When a Ge dopant on a S site in wurtzite CdS is calculated with DD-RSH-CAM (remark: a charge may not be stable), the (2+/1+) double donor level above the valence band is 1.46 eV, the (2+/1+) double donor level below the conduction band is 1.35 eV, the (1+/0) donor level above the valence band is 1.59 eV, the (1+/0) donor level below the conduction band is 1.22 eV, the (1-/2-) double acceptor level above the valence band is 2.79 eV and the (1-/2-) double acceptor level below the conduction band is 0.02 eV.